With DFT-HSE06, we obtain for the B-B pair (B(Mg)–B(Mg)) in MgO (magnesia) (global-minimum configuration found for each charge state) (remark: not checked against measurements) a transition level above valence band (0/-1) of 6.30 eV, a pressure coefficient of the transition level's height above the valence band (0/-1) of 50 meV/GPa and a pressure coefficient of the transition level's depth below the conduction band (0/-1) of 15 meV/GPa. With r2SCAN with HSE06 band edges, we obtain for an In atom occupying a Ge lattice site in ordered Ge0.25Si0.75 (P-4m2) (ordered alloy) (remark: may be too deep; only probably shallow; this method missed its lab check) a transition level above valence band (0/-1) of 0.04 eV and a transition level below conduction band (0/-1) of 0.89 eV. Calculations on interstitial N in alpha-Al2O3 (R-3c) with DFT-HSE06 (remark: a lower state may be missing; the guest may have taken a host atom's site; the host's gap may be too narrow; this method missed its lab check) yield a transition level above valence band (-1/-3) of 5.05 eV and a transition level below conduction band (-1/-3) of 3.06 eV. With r2SCAN+rVV10 + spin-orbit coupling, we obtain for Sc_W point defect in suspended monolayer 2H-WSe2 (remark: such values missed their lab check) a transition level above valence band (-1/-2) of 1.44 eV, a transition level below conduction band (-1/-2) of -0.02 eV and a transition level relative to the vacuum level (-1/-2) of -3.65 eV. With rev-vdW-DF2, we obtain for a single Sb atom adsorbed on free-standing pentagonal PdSe2 monolayer (remark: such values missed their lab check) a transition level above valence band (+1/0) of 0.20 eV, a transition level below conduction band (+1/0) of 1.19 eV, a transition level relative to the vacuum level (+1/0) of -5.39 eV, a transition level above valence band (0/-1) of 1.18 eV, a transition level below conduction band (0/-1) of 0.21 eV and a transition level relative to the vacuum level (0/-1) of -4.42 eV. With G₀W₀@r2SCAN + r2SCAN relaxation energies, we obtain for an Al interstitial defect in monoclinic hafnium dioxide (P21/c) (remark: a lower state may be missing; an unsure finite-size correction; the host's gap may be too narrow; the carriers probably lie mostly on the host's atoms; not converged with the cell's size; not checked against measurements) a transition level above valence band (+3/+1) of 4.65 eV. Calculations on an As atom occupying an O lattice site in monoclinic gallia (3-coordinate O site, mean O–Ga bond length 1.87 Å, spin-only moments 0 μB (charge +1) and 1 μB (charge 0), charge 0 in a higher-lying local minimum) with DD-r2SCAN (remark: one charge is never the lowest (negative U)) yield a transition level above valence band (+1/0) of 4.30 eV and a transition level below conduction band (+1/0) of 1.24 eV. Calculations on an extra Ni atom in amorphous Al2O3 (mean over cells' lowest sites) with PBEsol on r2SCAN geometries (remark: not checked against measurements; a learned potential made the glass) yield a transition level above valence band (+1/0) of 2.36 eV. With DFT-HSE06, we obtain for interstitial C in trigonal Te (P3121) (remark: an unsure finite-size correction; a lower state may be missing; spin-orbit coupling matters here, and is left out; a charge may not be stable; this method missed its lab check) a transition level above valence band (-1/-2) of 0.65 eV and a transition level below conduction band (-1/-2) of 0.07 eV. Calculations on a Re atom occupying a Si lattice site in 4H-carborundum (at the 2b Wyckoff position with 4 C nearest neighbours, average distance 1.89 Å) with G₀W₀@r2SCAN + r2SCAN relaxation energies (remark: spin-orbit coupling matters here, and is left out; less sure for a partly filled d or f shell; the host's gap may be too narrow; not converged with the cell's size; not checked against measurements) yield a transition level above valence band (0/-1) of 2.85 eV. Calculations on substitutional point defect Be_B in an unsupported h-BN monolayer with rev-vdW-DF2 (remark: depends on the cell's size; such values missed their lab check) yield a transition level above valence band (+1/0) of -0.48 eV and a transition level relative to the vacuum level (+1/0) of -6.45 eV. With DFT-HSE06, we obtain for O interstitial in low-density amorphous InGaZnO4 (5.53 g/cm³) (at a site where it rests at charge 0 as a peroxide ion, with O bonded to Zn at 2.05 Å, Zn at 2.05 Å, Zn at 2.35 Å, and O bonded to Zn at 2.14 Å, In at 2.20 Å, In at 2.26 Å) (remark: a learned potential made the glass; not checked against measurements, and a related check on crystals missed; one site in one model) a transition level above valence band (0/-2) of 1.57 eV. With DFT-HSE06, we obtain for interstitial N in wurtzite CdS (P63mc) (remark: a lower state may be missing; a charge may not be stable; this method missed its lab check) a transition level above valence band (+2/+1) of 0.09 eV and a transition level below conduction band (+2/+1) of 2.13 eV. Calculations on a Ta atom occupying an Al lattice site in ordered In0.75Al0.25As (P-43m) (ordered alloy) with G₀W₀@r2SCAN + r2SCAN+rVV10 relaxation energies (remark: spin-orbit coupling matters here, and is left out; less sure for a partly filled d or f shell; not converged with the cell's size; not checked against measurements) yield a transition level above valence band (+2/+1) of 0.67 eV. Calculations on a Sb atom occupying a N lattice site in GaN (gallium(III) nitride) (total spin moment of 1 μB in the +1 charge state and 0 μB in the 0 charge state) with DD-r2SCAN yield a transition level above valence band (+1/0) of 1.18 eV and a transition level below conduction band (+1/0) of 2.51 eV. With r2SCAN+rVV10 with HSE06 band edges, we obtain for an Al interstitial defect in 3R-molybdenum(IV) sulfide (remark: a lower state may be missing) a transition level above valence band (+2/+1) of 0.52 eV and a transition level below conduction band (+2/+1) of 0.91 eV. With rev-vdW-DF2, we obtain for CN-for-Te substitution in a suspended 2H-MoTe2 monolayer (remark: such values missed their lab check) a transition level above valence band (+1/0) of 0.70 eV, a transition level below conduction band (+1/0) of 0.41 eV, a transition level relative to the vacuum level (+1/0) of -4.38 eV, a transition level above valence band (0/-1) of 1.01 eV, a transition level below conduction band (0/-1) of 0.10 eV and a transition level relative to the vacuum level (0/-1) of -4.07 eV. Calculations on a Si interstitial defect in tetragonal barium titanium oxide with HSE06 + a hydrogenic model with r2SCAN's band mass (remark: the perfect host is probably unstable at 0 K; a lower state may be missing; the host's gap is unsure; this method missed its lab check) yield a transition level above valence band (+1/0) of 3.37 eV and a transition level below conduction band (+1/0) of 0.00 eV. Calculations on a Ta atom occupying a Hf lattice site in ordered Hf0.5Zr0.5O2 (P21) (ordered alloy) with r2SCAN with HSE06 band edges (remark: spin-orbit coupling matters here, and is left out; less sure for a partly filled d or f shell; the host's gap may be too narrow; this method missed its lab check) yield a transition level above valence band (+1/0) of 4.60 eV and a transition level below conduction band (+1/0) of 1.11 eV. Calculations on S_W in freestanding 1L WS2 (2H phase, biaxial strain ε = −2%) with DFT-HSE06 (remark: an unsure charge correction; such values missed their lab check) yield a transition level above valence band (-1/-2) of 2.74 eV, a transition level below conduction band (-1/-2) of -0.19 eV and a transition level relative to the vacuum level (-1/-2) of -3.30 eV. Calculations on a Cr atom occupying an Al lattice site in ordered Ga0.125Al0.875N (Cm) (ordered-alloy cell, site 4b, N coordination number 4, mean interatomic distance to these N atoms 1.89 Å) with r2SCAN with HSE06 band edges (remark: less sure for a partly filled d or f shell; a charge may not be stable; an unsure finite-size correction; the host's gap may be too narrow; this method missed its lab check) yield a transition level above valence band (+3/+2) of 0.13 eV and a transition level below conduction band (+3/+2) of 5.10 eV. With DD-r2SCAN, we obtain for the N-Ge pair (N(i)–Ge(Al)) in AlN (aluminium nitride) (global-minimum configuration found for each charge state) (remark: not checked against measurements) a transition level above valence band (0/-2) of 5.05 eV, a pressure coefficient of the transition level's height above the valence band (0/-2) of 12 meV/GPa and a pressure coefficient of the transition level's depth below the conduction band (0/-2) of 32 meV/GPa. Calculations on an As atom occupying an In lattice site in InSb (indium(III) antimonide) with DFT-HSE06 (remark: an unsure finite-size correction; a lower state may be missing; spin-orbit coupling matters here, and is left out; this method missed its lab check) yield a transition level above valence band (+1/0) of 0.34 eV and a transition level below conduction band (+1/0) of 0.02 eV. With r2SCAN+rVV10 on r2SCAN geometries, we obtain for an interstitial Ga atom in borosilicate glass with a B:Si ratio of 4:15 (averaged over the lowest-energy site in each cell) (remark: not checked against measurements; the glass is a bond-switching model) a transition level above valence band (+1/0) of 4.52 eV.